Relaxed structures from a DFT study of Sn on Ga's site at the Ga core of the Frank partial of vacancy type in GaAs (F-43m)

They can include metastable forms and reference structures, such as a clean host or a free molecule. Learned potentials proposed many of the starting structures, and made any amorphous part.

The defect in the dipole's cell (As308Ga307Sn, charge +1), relaxed in r2SCAN:
616
Lattice="21.3215 -21.2769 -1.8854 20.0624 21.2769 1.9412 0 0 16.0337" pbc="T T T"
As 23.968 -11.875 0.05
Ga 26.287 -11.045 0.029
As 26.287 -8.586 0.033
Ga 28.532 -7.622 0.015
As 33.064 -7.475 0.04
Ga 7.867 -6.638 0.043
As 28.493 -5.212 0.026
Ga 24.004 -4.545 0.041
As 7.917 -4.169 0.031
Ga 10.281 -3.616 -0.032
Ga 3.361 -2.955 0.03
As 24.097 -2.111 0.038
Ga 29.513 -1.685 0.036
Ga 26.352 -1.217 0.025
As 3.5 -0.47 0.042
As 19.11 -18.338 0.094
Ga 21.498 -17.576 0.095
As 21.584 -15.115 0.073
Ga 23.942 -14.338 0.06
Ga 16.947 -14.096 0.078
As 17.001 -11.633 0.07
Ga 19.347 -10.947 0.065
Ga 12.429 -10.399 0.077
As 19.379 -8.498 0.062
As 12.447 -7.946 0.089
Ga 21.7 -7.754 0.052
Ga 14.815 -7.388 0.058
Ga 35.28 -6.327 0.059
As 21.706 -5.309 0.053
As 14.848 -4.957 0.06
Ga 17.193 -4.327 0.066
Ga 30.514 -3.866 0.084
Ga 37.693 -2.836 0.065
As 17.247 -1.909 0.088
Ga 19.559 -1.172 0.068
Ga 12.704 -0.593 0.094
As 37.724 -0.346 0.052
As 35.343 -3.781 0.152
Ga 14.955 2.115 0.216
As 12.6 1.738 0.872
Ga 9.473 7.556 1.785
As 7.359 6.179 1.938
As 14.094 7.649 1.924
As 9.53 10.016 1.876
Ga 11.684 11.307 1.915
Ga 27.46 -14.294 2.035
As 27.473 -11.791 2.04
Ga 29.686 -10.632 2.016
As 29.758 -8.166 2.033
Ga 25.147 -7.769 2.041
Ga 31.887 -6.798 2.048
As 25.143 -5.318 2.043
Ga 27.396 -4.387 2.033
As 31.89 -4.281 2.048
As 4.509 -3.834 2.033
Ga 6.898 -3.166 2.034
As 27.721 -1.954 2.031
Ga 22.992 -1.246 2.048
As 7.175 -0.652 2.023
As 34.061 -0.298 2.049
Ga 4.817 0.318 2.021
Ga 31.864 1.007 2.035
As 22.987 1.18 2.044
Ga 25.291 1.959 2.034
As 4.97 2.819 2.01
As 32.154 3.485 2.021
Ga 7.378 3.603 2.018
Ga 34.538 4.043 2.031
As 25.298 4.365 2.023
As 18.538 4.523 2.043
Ga 27.641 4.933 2.021
Ga 20.824 5.304 2.025
As 34.651 6.526 2.014
As 27.723 7.365 2.005
As 20.846 7.743 1.992
Ga 30.1 7.872 2.009
Ga 23.159 8.482 1.996
Ga 16.339 8.575 1.962
As 30.124 10.327 1.999
As 23.188 10.925 1.982
As 16.31 11.019 1.951
Ga 25.527 11.607 1.988
Ga 18.616 11.861 1.964
As 25.564 14.054 1.977
As 18.642 14.319 1.956
Ga 20.984 15.104 1.966
As 21.051 17.564 1.96
As 22.683 -18.405 2.103
Ga 17.939 -17.485 2.096
As 25.119 -15.148 2.067
As 18.063 -15.008 2.081
Ga 20.425 -14.275 2.078
As 20.479 -11.813 2.068
As 13.547 -11.331 2.071
Ga 22.815 -11.045 2.057
Ga 15.899 -10.713 2.074
As 22.839 -8.588 2.054
As 15.923 -8.264 2.074
As 8.96 -7.564 2.054
Ga 18.27 -7.621 2.067
Ga 11.309 -6.961 2.063
As 18.295 -5.185 2.071
As 11.326 -4.478 2.069
Ga 20.607 -4.453 2.06
Ga 13.734 -4.113 2.066
Ga 34.038 -2.92 2.091
As 20.688 -2.017 2.061
As 13.708 -1.718 2.074
Ga 16.085 -1.076 2.08
Ga 38.965 0.462 2.06
As 16.257 1.315 2.092
Ga 18.523 2.093 2.062
Ga 13.996 5.255 2.126
As 11.572 4.738 2.536
As 12.746 1.497 3.386
As 10.85 6.876 3.663
Ga 12.898 8.267 3.907
As 12.893 10.702 3.927
Ga 26.275 -11.043 4.045
As 26.281 -8.582 4.047
As 12.449 -7.934 4.044
Ga 28.511 -7.585 4.03
As 33.075 -7.476 4.045
As 28.497 -5.185 4.038
Ga 30.548 -3.875 4.047
Ga 3.362 -2.958 4.029
Ga 29.534 -1.695 4.018
Ga 26.361 -1.222 4.049
As 3.506 -0.475 4.001
Ga 1.17 0.4 3.998
As 30.53 0.5 4.041
Ga 35.364 0.523 4.045
As 26.397 1.156 4.045
Ga 21.859 2.02 4.049
Ga 15.042 2.109 4.027
As 8.555 2.611 4.046
As 35.617 3.052 4.034
Ga 3.753 3.652 3.996
As 28.734 4.122 4.042
As 21.914 4.454 4.036
Ga 31.119 4.487 4.039
Ga 24.218 5.196 4.043
Ga 17.432 5.343 4.045
As 31.209 6.943 4.017
Ga 33.573 7.488 4.021
As 24.271 7.625 4.001
As 17.44 7.776 3.987
Ga 26.61 8.28 3.988
Ga 19.736 8.584 3.998
As 26.642 10.713 3.986
As 19.75 11.033 3.975
Ga 29.015 11.255 4
Ga 15.134 11.753 3.956
Ga 22.077 11.797 3.983
As 15.158 14.234 3.956
As 22.123 14.254 3.973
Ga 24.477 14.97 3.983
Ga 17.476 15.123 3.958
As 17.519 17.595 3.961
Ga 19.888 18.402 3.962
As 19.976 20.878 3.95
As 19.109 -18.341 4.102
Ga 21.497 -17.58 4.107
As 21.582 -15.118 4.085
Ga 23.938 -14.342 4.074
Ga 16.944 -14.102 4.082
As 23.961 -11.877 4.063
As 17.001 -11.639 4.075
Ga 19.347 -10.949 4.072
Ga 12.436 -10.387 4.059
As 19.38 -8.499 4.069
Ga 21.702 -7.756 4.06
Ga 14.813 -7.368 4.084
Ga 7.86 -6.634 4.059
Ga 35.272 -6.273 4.061
As 21.709 -5.311 4.061
As 14.839 -4.931 4.093
Ga 24.008 -4.546 4.051
Ga 17.189 -4.324 4.076
As 7.903 -4.162 4.062
As 35.287 -3.741 4.061
Ga 37.644 -2.844 4.067
As 24.102 -2.112 4.053
As 17.247 -1.905 4.066
Ga 19.559 -1.166 4.056
Ga 12.71 -0.788 4.134
As 37.712 -0.35 4.055
Ga 8.25 0.11 4.148
As 19.561 1.264 4.091
As 15.171 4.502 4.087
Ga 10.271 -3.641 4.176
Ga 11.028 3.087 4.252
As 10.354 -1.222 4.815
Ga 28.61 1.834 4.799
Ga 9.56 7.318 5.787
As 9.598 9.87 5.833
As 7.348 6.144 5.901
As 13.995 7.518 5.939
Ga 11.684 11.299 5.927
Ga 27.495 -14.314 6.047
As 27.489 -11.807 6.036
Ga 29.715 -10.673 5.957
As 29.773 -8.192 6.004
Ga 31.887 -6.787 6.038
Ga 27.406 -4.379 6.046
As 31.889 -4.272 6.046
As 4.474 -3.849 6.041
As 27.746 -1.95 6.045
As 34.123 -0.335 6.049
Ga 4.67 0.339 6.03
Ga 31.931 0.88 6.039
Ga 25.219 1.918 6.039
As 4.954 2.821 5.999
As 32.151 3.417 6.029
Ga 7.378 3.597 6.018
Ga 34.523 4.028 6.034
As 25.341 4.346 6.028
Ga 27.669 5.067 6.024
Ga 20.808 5.293 6.041
As 34.648 6.514 6.026
As 27.709 7.463 6.012
As 20.858 7.735 5.998
Ga 30.104 7.89 6.015
Ga 16.251 8.507 5.981
Ga 23.169 8.483 6.003
As 30.132 10.341 6.007
As 23.189 10.924 5.989
As 16.287 10.971 5.965
Ga 25.533 11.587 5.996
Ga 18.594 11.839 5.975
As 25.563 14.04 5.99
As 18.631 14.304 5.966
Ga 20.974 15.095 5.973
As 21.051 17.558 5.966
As 22.694 -18.404 6.114
Ga 17.937 -17.484 6.1
As 25.137 -15.148 6.075
As 18.06 -15.006 6.089
Ga 20.421 -14.274 6.086
As 20.477 -11.812 6.077
As 13.536 -11.311 6.077
Ga 22.812 -11.042 6.067
Ga 15.897 -10.726 6.078
As 22.839 -8.584 6.064
As 15.924 -8.283 6.076
Ga 25.147 -7.763 6.052
As 8.973 -7.57 6.06
Ga 18.268 -7.626 6.074
Ga 11.359 -7.09 6.077
As 25.15 -5.312 6.054
As 18.29 -5.192 6.076
As 11.412 -4.662 6.083
Ga 20.601 -4.459 6.065
Ga 13.746 -4.01 6.1
Ga 6.841 -3.166 6.064
Ga 34.066 -2.949 6.054
As 20.661 -2.025 6.067
As 13.857 -1.566 6.142
Ga 22.97 -1.257 6.055
Ga 16.206 -1.034 6.087
As 6.926 -0.637 6.084
Ga 38.966 0.457 6.059
As 22.943 1.17 6.05
As 16.057 1.368 6.134
Ga 18.388 2.108 6.079
As 18.509 4.534 6.069
Ga 13.898 5.069 6.073
As 12.11 3.424 6.385
As 10.384 -1.186 7.341
Ga 28.61 1.836 7.272
As 10.707 6.854 7.843
Ga 12.83 8.192 7.936
As 12.876 10.656 7.935
Ga 26.288 -11.043 8.044
As 26.29 -8.585 8.049
Ga 28.535 -7.617 8.022
As 33.07 -7.463 8.046
As 28.511 -5.208 8.038
As 7.918 -4.169 8.048
Ga 30.55 -3.878 8.045
Ga 10.281 -3.616 7.985
Ga 3.361 -2.955 8.046
Ga 26.358 -1.217 8.034
Ga 8.336 0.206 7.963
Ga 1.168 0.401 8.033
As 30.529 0.501 8.035
As 26.398 1.161 8.033
As 8.587 2.819 8.045
As 35.617 3.049 8.037
Ga 3.773 3.653 8.005
As 28.733 4.128 8.012
As 21.922 4.451 8.04
Ga 31.12 4.488 8.016
Ga 24.223 5.195 8.014
As 31.209 6.944 8.017
Ga 33.569 7.502 8.022
As 24.269 7.624 8.012
As 17.45 7.775 7.981
Ga 26.608 8.277 8.032
Ga 19.742 8.581 7.991
As 26.638 10.709 8.012
As 19.751 11.029 7.98
Ga 29.01 11.252 8.009
Ga 15.111 11.749 7.957
Ga 22.075 11.792 7.99
As 15.145 14.238 7.952
As 22.114 14.247 7.98
Ga 24.463 14.959 7.987
Ga 17.465 15.126 7.964
As 17.509 17.599 7.956
Ga 19.885 18.405 7.965
As 19.998 20.882 7.956
As 19.11 -18.338 8.105
Ga 21.498 -17.576 8.109
As 21.584 -15.114 8.088
Ga 23.942 -14.337 8.076
Ga 16.947 -14.096 8.092
As 23.969 -11.875 8.066
As 17.001 -11.633 8.086
Ga 19.347 -10.947 8.081
Ga 12.429 -10.399 8.094
As 19.379 -8.498 8.079
As 12.447 -7.946 8.106
Ga 21.7 -7.754 8.068
Ga 14.815 -7.388 8.075
Ga 7.867 -6.638 8.06
Ga 35.271 -6.271 8.064
As 21.706 -5.309 8.069
As 14.848 -4.957 8.077
Ga 24.004 -4.543 8.055
Ga 17.193 -4.327 8.083
As 35.286 -3.74 8.055
Ga 37.645 -2.845 8.067
As 24.101 -2.109 8.055
As 17.247 -1.909 8.105
Ga 29.536 -1.697 8.052
Ga 19.56 -1.172 8.084
Ga 12.705 -0.593 8.11
As 3.501 -0.47 8.058
As 37.713 -0.351 8.065
Ga 35.365 0.521 8.052
As 19.567 1.258 8.053
Ga 21.862 2.018 8.055
As 15.113 4.517 8.116
Ga 17.388 5.345 8.079
Ga 14.956 2.114 8.233
Ga 10.732 4.345 8.16
As 12.601 1.739 8.886
Ga 9.473 7.561 9.802
As 14.094 7.649 9.939
As 9.533 10.021 9.891
Ga 11.684 11.322 9.927
Ga 29.686 -10.633 10.03
As 29.759 -8.166 10.045
Ga 31.887 -6.797 10.049
Ga 27.397 -4.387 10.035
As 31.89 -4.281 10.049
As 4.509 -3.834 10.048
Ga 34.038 -2.92 10.02
As 27.721 -1.954 10.045
As 7.175 -0.652 10.039
As 34.061 -0.298 10.049
Ga 4.817 0.318 10.037
Ga 31.864 1.006 10.041
Ga 25.291 1.959 10.046
As 4.97 2.819 10.026
As 32.154 3.485 10.037
Ga 7.378 3.604 10.034
Ga 34.538 4.043 10.032
As 25.298 4.365 10.038
Ga 27.641 4.934 10.034
Ga 20.825 5.304 10.042
As 7.36 6.181 9.954
As 34.651 6.526 10.027
As 27.723 7.365 10.02
As 20.846 7.743 10.009
Ga 30.1 7.872 10.021
Ga 23.159 8.482 10.013
Ga 16.339 8.575 9.978
As 30.123 10.327 10.015
As 23.188 10.925 9.999
As 16.311 11.018 9.963
Ga 25.527 11.607 10.005
Ga 18.615 11.862 9.98
As 25.564 14.054 9.994
As 18.641 14.32 9.97
Ga 20.982 15.104 9.982
As 21.052 17.564 9.972
As 22.683 -18.404 10.118
Ga 17.947 -17.48 10.107
As 25.119 -15.148 10.083
As 18.065 -15.005 10.096
Ga 20.427 -14.274 10.094
Ga 27.46 -14.294 10.051
As 20.48 -11.812 10.084
As 27.473 -11.791 10.056
As 13.547 -11.332 10.087
Ga 22.816 -11.045 10.072
Ga 15.899 -10.713 10.09
As 22.839 -8.587 10.07
As 15.923 -8.264 10.091
Ga 25.147 -7.769 10.054
As 8.96 -7.564 10.071
Ga 18.27 -7.621 10.084
Ga 11.309 -6.961 10.08
As 25.144 -5.318 10.056
As 18.295 -5.185 10.088
As 11.326 -4.478 10.086
Ga 20.607 -4.453 10.076
Ga 13.734 -4.113 10.083
Ga 6.898 -3.166 10.05
As 20.688 -2.017 10.078
As 13.708 -1.718 10.091
Ga 22.992 -1.246 10.063
Ga 16.085 -1.076 10.097
Ga 38.964 0.462 10.059
As 22.987 1.18 10.06
As 16.257 1.315 10.108
Ga 18.523 2.093 10.078
As 18.538 4.522 10.06
Ga 13.996 5.255 10.142
As 11.572 4.739 10.552
As 12.746 1.497 11.401
As 10.85 6.876 11.678
Ga 12.898 8.268 11.921
As 12.893 10.702 11.936
As 15.158 14.235 11.948
Ga 28.508 -7.588 12.037
Ga 30.514 -3.864 12.01
As 35.343 -3.782 11.965
Ga 3.361 -2.958 12.045
Ga 29.512 -1.684 12.033
As 3.505 -0.475 12.017
Ga 1.17 0.401 12.011
As 30.518 0.506 12.045
Ga 35.387 0.547 12.007
Ga 15.042 2.109 12.044
As 35.622 3.067 12.041
Ga 3.753 3.652 12.012
Ga 31.114 4.495 12.047
As 31.208 6.948 12.032
Ga 33.573 7.487 12.035
As 24.271 7.625 12.017
As 17.44 7.776 12.002
Ga 26.609 8.281 12.003
Ga 19.736 8.584 12.014
As 26.642 10.713 12.003
As 19.75 11.033 11.991
Ga 29.015 11.254 12.016
Ga 15.134 11.753 11.965
Ga 22.077 11.797 12
As 22.123 14.254 11.989
Ga 24.477 14.97 12
Ga 17.475 15.124 11.972
As 17.519 17.595 11.953
Ga 19.888 18.402 11.97
As 19.976 20.878 11.964
As 19.111 -18.334 12.119
Ga 21.501 -17.579 12.123
As 21.583 -15.117 12.101
Ga 23.939 -14.342 12.091
Ga 16.946 -14.102 12.099
As 23.961 -11.877 12.079
As 17.001 -11.639 12.092
Ga 26.274 -11.044 12.061
Ga 19.348 -10.949 12.089
Ga 12.436 -10.387 12.076
As 26.278 -8.583 12.062
As 19.38 -8.5 12.086
As 12.449 -7.934 12.061
Ga 21.702 -7.756 12.076
As 33.069 -7.488 12.051
Ga 14.813 -7.368 12.101
Ga 7.86 -6.634 12.075
Ga 35.28 -6.327 12.067
As 21.709 -5.311 12.077
As 28.48 -5.189 12.051
As 14.839 -4.931 12.11
Ga 24.008 -4.547 12.064
Ga 17.189 -4.324 12.093
As 7.902 -4.162 12.079
Ga 37.694 -2.834 12.071
As 24.099 -2.113 12.07
As 17.247 -1.906 12.083
Ga 19.559 -1.166 12.072
Ga 26.355 -1.222 12.057
As 37.722 -0.343 12.068
As 26.391 1.156 12.062
As 19.561 1.264 12.108
Ga 21.858 2.02 12.065
As 8.555 2.611 12.062
As 28.73 4.126 12.058
As 15.171 4.502 12.103
As 21.914 4.454 12.053
Ga 24.218 5.196 12.059
Ga 17.432 5.343 12.062
Ga 10.27 -3.641 12.192
Ga 12.71 -0.788 12.15
Ga 8.249 0.11 12.164
Ga 11.028 3.087 12.267
As 10.354 -1.222 12.832
Ga 28.6 1.839 12.815
Ga 9.56 7.312 13.803
As 9.595 9.864 13.848
As 7.348 6.142 13.917
Ga 11.684 11.285 13.939
Ga 29.712 -10.687 13.974
As 29.752 -8.207 14.021
Ga 4.669 0.339 14.047
As 4.954 2.82 14.016
As 32.147 3.44 14.046
Ga 7.378 3.595 14.034
As 25.34 4.346 14.045
Ga 27.666 5.07 14.041
As 34.649 6.515 14.043
As 13.995 7.519 13.955
As 27.708 7.465 14.028
As 20.858 7.735 14.015
Ga 30.103 7.892 14.031
Ga 16.251 8.507 13.996
Ga 23.168 8.483 14.02
As 30.132 10.342 14.024
As 23.189 10.924 14.006
As 16.286 10.972 13.977
Ga 25.533 11.587 14.013
Ga 18.595 11.838 13.992
As 25.563 14.04 14.007
As 18.632 14.303 13.98
Ga 20.976 15.096 13.989
As 21.049 17.559 13.978
As 22.694 -18.404 14.132
Ga 17.945 -17.479 14.122
As 25.136 -15.15 14.092
As 18.062 -15.003 14.108
Ga 20.423 -14.273 14.103
Ga 27.494 -14.318 14.064
As 20.478 -11.811 14.094
As 27.484 -11.811 14.053
As 13.537 -11.312 14.094
Ga 22.812 -11.042 14.084
Ga 15.898 -10.726 14.096
As 22.839 -8.584 14.081
As 15.924 -8.283 14.093
Ga 25.146 -7.763 14.068
As 8.973 -7.57 14.077
Ga 18.268 -7.627 14.091
Ga 11.359 -7.09 14.093
Ga 31.879 -6.86 14.055
As 25.146 -5.312 14.07
As 18.29 -5.193 14.093
As 11.412 -4.662 14.1
Ga 20.602 -4.46 14.082
Ga 27.4 -4.376 14.063
As 31.758 -4.333 14.063
Ga 13.746 -4.01 14.117
As 4.472 -3.849 14.058
Ga 6.84 -3.166 14.081
Sn 34.039 -2.925 14.072
As 20.659 -2.026 14.084
As 27.742 -1.947 14.062
Ga 22.967 -1.257 14.071
Ga 16.206 -1.033 14.104
As 6.926 -0.637 14.1
As 34.133 -0.189 14.067
Ga 38.973 0.466 14.076
Ga 31.874 0.925 14.055
As 22.939 1.169 14.067
Ga 25.214 1.918 14.056
Ga 18.388 2.108 14.096
Ga 34.526 4.029 14.051
As 18.508 4.534 14.086
Ga 13.898 5.069 14.089
Ga 20.807 5.293 14.058
As 13.857 -1.566 14.159
As 16.057 1.369 14.151
As 12.11 3.425 14.399
Ga 28.6 1.841 15.29
As 10.384 -1.186 15.358
As 10.707 6.851 15.86
Ga 8.336 0.205 15.98
Ga 3.773 3.652 16.022
As 28.73 4.132 16.029
Ga 31.115 4.496 16.041
Ga 24.223 5.195 16.032
As 31.208 6.95 16.036
Ga 33.57 7.501 16.041
As 24.269 7.624 16.03
As 17.449 7.776 15.998
Ga 12.831 8.188 15.953
Ga 19.742 8.581 16.008
As 12.875 10.653 15.952
As 26.638 10.71 16.029
As 19.751 11.03 15.997
Ga 29.01 11.252 16.027
Ga 15.113 11.736 15.973
Ga 22.075 11.792 16.007
As 15.153 14.229 15.968
As 22.114 14.247 15.997
Ga 24.464 14.959 16.004
Ga 17.475 15.121 15.981
As 17.518 17.596 15.973
Ga 19.896 18.406 15.982
As 20 20.883 15.973
Ga 1.167 0.402 16.053
As 30.517 0.506 16.064
Ga 35.389 0.545 16.126
As 26.392 1.161 16.051
As 19.567 1.258 16.07
Ga 21.861 2.018 16.073
As 8.587 2.818 16.062
As 35.622 3.064 16.062
As 15.112 4.518 16.133
As 21.921 4.451 16.057
Ga 17.387 5.346 16.096
Ga 26.607 8.278 16.05
Ga 10.734 4.341 16.178
